Formula, Symmetry, System, Method, Result
C4H10N2S4, "P21/c, No. 14", -, r²SCAN+D3(BJ), min. H–1NN distance 1.022 Å; longest center-to-vertex distance in the H coordination polyhedron 1.086 Å
ZnAg, "Fd-3m, No. 227", -, BLYP, density of electronic states g(E) within roughly 0.2 eV on either side of the Fermi level 0.270 states/eV per atom
Y5CSe4, I4/m, -, GGA-PBEsol, incompressibility 87 GPa
Pb3Se2Te, "P31m, No. 157", -, PET-OMAD-S (machine-learned potential), formation energy from the elements -0.33 eV/atom
RbInBiH, "P3m1, No. 156", -, HSE06 hybrid DFT, computed Eg (direct) 0.506 eV
Bi3S4, R-3m, +1.6% biaxial strain in the (0001) plane, rVV10, "density of electronic states g(E) within roughly 0.2 eV on either side of the Fermi level 0.355 states/eV per atom; strain-induced change in total energy 3.356 meV atom⁻¹; average in-plane normal stress (+ tensile, − compressive) 1.350 GPa"
Sr5CaMg4, P4/mmm, -, PET-OMat-S (machine-learned potential), "elastic modulus C44 15.83 GPa; Poisson's ratio from the Hill-averaged bulk and shear moduli 0.242; polycrystalline longitudinal sound velocity 3.471 km s⁻¹; speed of sound (shear waves, polycrystal) 2.024 km s⁻¹; θD^el 197.2 K"
Rb2CdPb, Cmcm, -, LAK, computed Eg (direct) 0.377 eV
La2AsSe, "P4/mmm, No. 123", -, PET-OMat-S (machine-learned potential), energy relative to the Pmmn ordering 4.877 meV atom⁻¹
ordered K0.5Rb0.5LaO2, "P-6m2, No. 187", -, r2SCAN meta-GGA, incompressibility 71 GPa
ordered Mg0.125Cd0.5Zn0.375S, "P3m1, No. 156", -, GW (G₀W₀@PBE), computed Eg (direct) 2.166 eV
Mg2PbSnS4, "P2/m, No. 10", -, PET-OMat-S (machine-learned potential), "shear modulus (VRH average) 32.68 GPa; isotropic Young's modulus in the Voigt–Reuss–Hill (VRH) scheme 83.27 GPa; Poisson's ratio from the Hill-averaged bulk and shear moduli 0.274; polycrystalline longitudinal sound velocity 4.697 km s⁻¹; speed of sound (shear waves, polycrystal) 2.621 km s⁻¹; θD^el 310.4 K"